Calculated properties

Formula & Symmetry & Case & Method & Remark & Result \\
\hline
wurtzite ZnO & P63mc & Cr on Zn's site, charge +2, spin 1, about C3v symmetry & HSE06 hybrid DFT & - & net spin on all the Cr atoms 1.89 electrons; net spin on all the O atoms 0.08 electrons; net spin on all the Zn atoms 0.03 electrons \\
the gas-phase reaction IrCp(CO)(PH3) → IrCp(CO) + PH3 & - & - & CCSD(T)//PBE0-D3(BJ) & not checked against measurements; a ground state's spin is unsure & bond dissociation enthalpy at 298 K 251.0 kJ/mol \\
otherwise hydrogen-terminated Si(001) 2x1 surface & - & reaction SiH3* + H* → SiH2* + H2(g) (elimination from an adsorbed fragment; the group's H leaves with the other site's H, and its Si atom bonds to that site) at neighbouring atoms of two dimers in one row (Ge-SiH3 and Ge-H), 2.36 nm² surface cell & HSE06-D3(BJ)//r2SCAN+rVV10 & not checked against measurements & reaction energy (to the separated products) 1.10 eV; reaction energy (to the adsorbed products, before desorption) 1.02 eV; desorption energy of the gaseous product 0.08 eV \\
a-Ta₂O₅ slab with 4.7 surface OH per nm² & - & tricarbonyl(2,3-dimethylbutadiene)ruthenium adsorbed, 1.27 nm² supercell & r2SCAN+rVV10 & one patch of a glass that a learned potential made; the slab has a lower form & shortest distance from the molecule's O to the surface's H 2.15 Å; net Bader charge of the adsorbed molecule 0.01 e \\
CHCHCHCH adsorbate on Ru(0001) & - & - & r2SCAN+rVV10//rev-vdW-DF2 & the same calculation in rev-vdW-DF2 missed its lab check & formation energy (against CH4(g) and H2(g)) 3.04 eV \\
gallium(III) nitride (GaN) & - & hydrogen–nitrogen defect pair (Hᵢ–Nᵢ), charge +1, C1 symmetry, local vibrational mode: the 5th highest of 7, mostly of atoms other than the defect's H and N & r2SCAN meta-GGA & may lie within the host's longitudinal optical band & share of the mode's kinetic energy (on an N 1.34 Å from the defect's N) 0.65; share of the mode's kinetic energy (on the defect's H) 0.03; share of the mode's kinetic energy (on a nearby Ga, the higher in share of 2 such) 0.02; share of the mode's kinetic energy (on a nearby Ga, the lower in share of 2 such) 0.02 \\
gas-phase dissociative ionization e⁻ + WF5(SMe) → WF5⁺ + SMe + 2 e⁻ & - & - & r2SCAN-D4//ωB97X-D3(BJ) & not checked against measurements & thermochemical threshold energy at 0 K 11.35 eV \\
A-lanthana & - & lanthanum-site nickel (NiLa), most favourable atomic arrangement for each defect charge & HSE06 hybrid DFT & the supercell may bias an open shell's anisotropy; not checked against measurements & lowest principal value of the elastic dipole (positive if it expands the crystal) (charge -1, Fermi level at the valence band top) -5.3 eV; middle principal value of the elastic dipole (positive if it expands the crystal) (charge -1, Fermi level at the valence band top) -3.6 eV; highest principal value of the elastic dipole (positive if it expands the crystal) (charge -1, Fermi level at the valence band top) 1.1 eV \\
aqueous reaction Si(OH)₂NH(SiH₂NH)₂ (ring cluster model of silicon nitride) + H₃O⁺ with acid hydrolysis of the Si–N bond at Si(OH)₂-NH & - & extra explicit waters: 3, etchant: 1 M, mechanism: associative & ωB97M-V/SMD//B3LYP-D4 & this method missed its lab check; ωB97M-V's Si-N barriers are far below those from measured etch rates & gas-phase electronic part of the Gibbs energy barrier at 25 °C -104.1 kJ/mol; continuum solvation part of the Gibbs energy barrier at 25 °C 60.8 kJ/mol; zero-point part of the Gibbs energy barrier at 25 °C 23.8 kJ/mol; thermal enthalpy part of the Gibbs energy barrier at 25 °C -8.5 kJ/mol; entropic (-TΔS) part of the Gibbs energy barrier at 25 °C 73.0 kJ/mol \\
bare (010) surface of NiSi (space group Pnma, b < a and b < c) & - & N atom (in H7NSi3; bonded to 3 Si, and to Si of the surface) of reacted trisilylamine (split into H7NSi3 (on Ni and Si), H (on Si) and H (on Ni)), adsorbed at an areal density of 0.89/nm² & PBEsol ΔSCF on r2SCAN+rVV10 geometries & not checked against measurements; the thin slab distorts; the surface is metastable, as it has a lower form; other products may be lower & core-level N 1s binding-energy shift (relative to N bonded to 3 Si in gaseous SiH3(NSi2H6), after adding the adsorbate-free surface's work function) -0.75 eV \\
amorphous mixed oxide of indium, gallium and zinc in the atomic proportions 1:3:6 & - & metal with the most spin at an O vacancy holding one H (charge 0; with one electron trapped on metals) & LAK on r2SCAN geometries & not checked against measurements; a learned potential made the glass; the isotropic part lacks core polarization; such forms are almost never the stable ones; most sites may ionize in a larger cell & isotropic ⁶⁷Zn hyperfine coupling (mean over 5 sites where that is Zn) 370 MHz; isotropic ⁶⁷Zn hyperfine coupling (lowest of 5 sites where that is Zn) 269 MHz; isotropic ⁶⁷Zn hyperfine coupling (highest of 5 sites where that is Zn) 456 MHz; scatter (1σ) of the isotropic ⁶⁷Zn hyperfine coupling (over 5 sites where that is Zn) 73 MHz \\
(Al, H) co-doped rutile TiO₂ (1 Ti-site Al and 1 interstitial H in 8 f.u.) & - & (001) film, biaxial strain ε = 0%, minimum-energy configuration among those sampled, P1 & r2SCAN+rVV10 & not checked against measurements & effective coordination number of Ti 5.7; largest displacement of Ti from its ideal site 0.23 Å; largest displacement of O from its ideal site 0.22 Å; mean bond length of H 0.979 Å; shortest bond of H 0.979 Å; effective coordination number of H 1 \\